First-principles data

Within r2SCAN+rVV10 on rev-vdW-DF2 geometries, an ordered monolayer of the phosphonic acid C8H19O3P (R-PO(OH)2 → RPO3H* + H*, R = octyl, H* on a surface anion) on bare tetragonal SrTiO3(001), SrO-ended (4.95 molecules per nm², 3 per cell) (remark: not checked against measurements) is found to have a grafting energy per molecule from the vapour onto the ungrafted surface (favourable when negative) of -3.51 eV.

Within optB88-vdW on rev-vdW-DF2 geometries, an ordered monolayer of the thiol C12H10S (R-SH → RS* + ½ H2, R = biphenyl-4-yl) on pristine Rh(111) (packing density 3.22 molecules/nm², 1 per supercell) (remark: not checked against measurements) is found to have a grafting energy per molecule from the vapour onto the ungrafted surface (favourable when negative) of -2.80 eV.

An ordered monolayer of the alcohol C10H5F17O (R-OH → RO* + ½ H2, R = 1H,1H,2H,2H-perfluorodecyl) on pristine Au(111) (packing density 2.29 molecules/nm², 1 per supercell) was studied in rev-vdW-DF2 (remark: not checked against measurements; without the herringbone reconstruction), where its grafting energy per molecule from the vapour onto the ungrafted surface (favourable when negative) equals 0.20 eV, its areal reaction energy ΔE/A (uncoated surface and gas as reference, ΔE < 0 favorable) equals 0.4 eV/nm² and its bare-substrate work function equals 5.48 eV.

An ordered monolayer of the alcohol C18H38O (R-OH → RO* + H*, R = octadecyl, H* on a surface anion) on clean wz-ZnO(10-10) surface (packing density 3.98 molecules/nm², 2 per supercell) was studied in r2SCAN+rVV10 on rev-vdW-DF2 geometries (remark: not checked against measurements; protons moved, so the layer isn't quite the equation's product), where its grafting energy per molecule from the vapour onto the ungrafted surface (favourable when negative) equals -2.95 eV.

Within r2SCAN+rVV10 on rev-vdW-DF2 geometries, an ordered monolayer of the carboxylic acid C8H8O2 (R-COOH → RCOO* + ½ H2, R = benzyl) on bare NiAl(110) (3.46 molecules per nm², 2 per cell) (remark: not checked against measurements) is found to have a grafting energy per molecule from the vapour onto the ungrafted surface (favourable when negative) of -1.97 eV and a bare-substrate work function of 4.88 eV.

Within BEEF-vdW on rev-vdW-DF2 geometries, an ordered monolayer of the carboxylic acid C11H5F17O2 (R-COOH → RCOO* + H*, R = 1H,1H,2H,2H-perfluorodecyl, H* on a surface anion) on bare β-Ga2O3(010) (1.46 molecules per nm², 1 per cell) (remark: not checked against measurements; the uncoated surface has a lower, rebuilt form) is found to have a grafting energy per molecule from the vapour onto the ungrafted surface (favourable when negative) of -3.53 eV.

An ordered monolayer of the sulfonic acid C12H26O3S (R-SO3H → RSO3* + ½ H2, R = dodecyl) on bare Ag(111) (4.63 molecules per nm², 1 per cell) was studied in r2SCAN+rVV10 on rev-vdW-DF2 geometries (remark: not checked against measurements), where its grafting energy per molecule from the vapour onto the ungrafted surface (favourable when negative) equals -2.08 eV and its bare-substrate work function equals 4.53 eV.

Within optB88-vdW on rev-vdW-DF2 geometries, an ordered monolayer of the carboxylic acid C12H24O3 (R-COOH → RCOO* + ½ H2, R = 11-hydroxyundecyl) on pristine Ir(111) (packing density 3.93 molecules/nm², 1 per supercell) (remark: not checked against measurements; a thicker slab probably binds a little more strongly) is found to have a grafting energy per molecule from the vapour onto the ungrafted surface (favourable when negative) of -2.13 eV.